First-principles data

[r2SCAN on r2SCAN+rVV10 geometries] a free-standing (011) film of 8 cation layers cut from monoclinic (P21/c) Hf0.5Zr0.5O2, Hf and Zr in alternate planes, with 1 × (O replaced by NH) on each face per 38 Å² cell (remark: not checked against measurements; sensitive to the arrangement of H): magnitude of the difference between its faces' vacuum levels = 0.04 eV